Calculated properties

## Gd3NbO7 [C2221]
r2SCAN meta-GGA results
largest local spin magnetic moment μ_spin: 6.751 Bohr magnetons